At the DFT-PBEsol level, Cu2CdSiSSe3 (space group Cm, No. 8) shows a harmonic mean of the directional hole effective masses of 0.259 m_e, a GH of 26.33 GPa, an aggregate Young's modulus Y (VRH) of 70.52 GPa, a Poisson's ratio (Voigt–Reuss–Hill average) of 0.339 and a longitudinal wave speed cL in a polycrystal of 4.529 km s⁻¹.
According to mTASK, Rb3TaSe3Te (space group Cmc21) has a harmonic mean of the directional hole effective masses of 1.769 m_e.
According to DFT (r2SCAN), La6Mn2InGaS14 (space group P3) (remark: not the ground state) has a harmonic mean of the directional hole effective masses of 2.939 m_e, a GH of 28.43 GPa, an aggregate Young's modulus Y (VRH) of 72.81 GPa, a largest single-site spin moment (m_max) of 4.410 μ_B, a formation energy referenced to the P63 phases of La3MnGaS7 and La3MnInS7 of 1.506 meV/atom and a Poisson's ratio (Voigt–Reuss–Hill average) of 0.280.
According to HLE16, an isolated sheet of hafnium tin sulfide (Hf3SnS8) (space group P2/m, No. 10) (2 layers) has a harmonic mean of the directional hole effective masses of 0.526 m_e.
According to DFT (r2SCAN), an isolated sheet of ordered BiOBr0.5I0.5 (space group P4mm, No. 99) (2 layers) has a harmonic mean of the directional hole effective masses of 0.492 m_e.
According to DFT (r2SCAN), Ga2SiSe (space group I-42d, No. 122) has a harmonic mean of the directional hole effective masses of 0.205 m_e, a GH of 38.25 GPa, an aggregate Young's modulus Y (VRH) of 95.84 GPa, a stiffness matrix element C11 of 98.55 GPa, a stiffness matrix element C12 of 49.16 GPa and a stiffness matrix element C13 of 45.64 GPa.
At the r2SCAN+D3(BJ)-ATM level, MgLaNO (space group Pca2_1, No. 29) shows a harmonic mean of the directional hole effective masses of 0.874 m_e.
At the DFT-PBEsol level, SrCaNI (space group R-3m, No. 166) (remark: doubtful) shows a harmonic mean of the directional hole effective masses of 2.401 m_e.
According to WC, cesium rubidium silver arsenide (CsRb2Ag3As2) (space group R-3m, No. 166) (remark: doubtful) has a harmonic mean of the directional hole effective masses of 0.570 m_e.
At the r2SCAN+SOC level, barium cadmium antimonide (Ba2CdSb2) (space group Cmc2_1, No. 36) shows a harmonic mean of the directional hole effective masses of 0.241 m_e.
At the AM05 level, ordered PbS0.8Se0.2 (space group I4/m, No. 87) shows a harmonic mean of the directional hole effective masses of 0.131 m_e.
According to DFT-PBEsol, Tl2CdGeS4 (space group I-42m, No. 121) has a harmonic mean of the directional hole effective masses of 0.626 m_e, a GH of 12.62 GPa, an aggregate Young's modulus Y (VRH) of 33.65 GPa, a stiffness matrix element C11 of 51.63 GPa and a stiffness matrix element C12 of 19.78 GPa.
According to DFT-PBEsol, Sr2ZnO2I2 (space group I4/mmm, No. 139) has a harmonic mean of the directional hole effective masses of 0.713 m_e.
According to DFT-PBEsol, cesium gold phosphide (CsAu2P) (space group Cmcm, No. 63) has a harmonic mean of the directional hole effective masses of 0.567 m_e.
At the LDA (VWN) level, Mg2Al2S2Se3 (space group P-3m1, No. 164) shows a harmonic mean of the directional hole effective masses of 0.524 m_e.
According to DFT-PBEsol, ScBi2AlO6 (space group P21/c) has a harmonic mean of the directional hole effective masses of 1.180 m_e, a GH of 78.55 GPa, an aggregate Young's modulus Y (VRH) of 205.3 GPa, a Poisson's ratio (Voigt–Reuss–Hill average) of 0.307 and a longitudinal wave speed cL in a polycrystal of 5.859 km s⁻¹.
At the HLE17 level, Ga2Se3S2 (space group Cm, No. 8) shows a harmonic mean of the directional hole effective masses of 1.477 m_e.
According to DFT-PBEsol, Cs2AgAuCl4F2 (space group Fmmm) (remark: doubtful: two programs disagree under PBEsol) has a harmonic mean of the directional hole effective masses of 0.344 m_e.
At the rev-vdW-DF2 level, a sheet of MgWO4 (space group C2/c) (2 layers) shows a harmonic mean of the directional hole effective masses of 1.050 m_e.
At the mBEEF level, an isolated sheet of strontium iodide (SrI2) (space group R-3m, No. 166) (1 layer) shows a harmonic mean of the directional hole effective masses of 0.853 m_e.
At the DFT-PBEsol level, SrPtH4 (space group Immm) shows a harmonic mean of the directional hole effective masses of 0.421 m_e, a GH of 20.06 GPa, an aggregate Young's modulus Y (VRH) of 52.19 GPa, a Poisson's ratio (Voigt–Reuss–Hill average) of 0.301 and a longitudinal wave speed cL in a polycrystal of 3.242 km s⁻¹.
At the SCAN+rVV10 level, KAuCdS2 (space group P2/c) shows a harmonic mean of the directional hole effective masses of 0.940 m_e.
At the MGGAC level, In4AlP5 (space group I-4m2) shows a harmonic mean of the directional hole effective masses of 0.295 m_e.
According to DFT-PBEsol, ordered Mg0.2Cd0.8S0.6Se0.4 (space group R3m, No. 160) has a harmonic mean of the directional hole effective masses of 0.292 m_e, a GH of 16.66 GPa, an aggregate Young's modulus Y (VRH) of 45.47 GPa, a stiffness matrix element C11 of 83.66 GPa and a stiffness matrix element C12 of 44.76 GPa.
At the BEEF-vdW level, Ta2SnO6 (space group C2/m) shows a harmonic mean of the directional hole effective masses of 1.774 m_e.
At the r2SCAN+rVV10 level, a sheet of Ge4SSe3 (space group Cmc21) (1 layer) (remark: doubtful: it relaxed to a cell whose proportions differ from the given one's by over 8%) shows a harmonic mean of the directional hole effective masses of 0.292 m_e.
At the WC level, cesium barium iridium hydride (CsBaIrH6) (space group F-43m, No. 216) (remark: doubtful) shows a harmonic mean of the directional hole effective masses of 7.668 m_e.
At the DFT (LDA) level, an isolated sheet of magnesium gallium sulfide (Mg2Ga2S5) (space group P-3m1, No. 164) (2 layers) shows a harmonic mean of the directional hole effective masses of 0.559 m_e.
According to SCAN+rVV10, lead titanate (PbTiO3) (space group P2_1/m, No. 11) has a harmonic mean of the directional hole effective masses of 1.238 m_e.
At the TASK level, an isolated sheet of TaO2I (space group Cmcm, No. 63) (2 layers) shows a harmonic mean of the directional hole effective masses of 0.702 m_e.
At the r2SCAN+D3(BJ)-ATM level, ordered In0.625Ga0.375Te0.5Se0.5 (space group Cm, No. 8) shows a harmonic mean of the directional hole effective masses of 0.345 m_e.
At the DFT-PBEsol level, Ag2HgSiOTe3 (space group Cm, No. 8) (remark: doubtful: the gap is so narrow that the bands may be inverted) shows a harmonic mean of the directional hole effective masses of 0.301 m_e.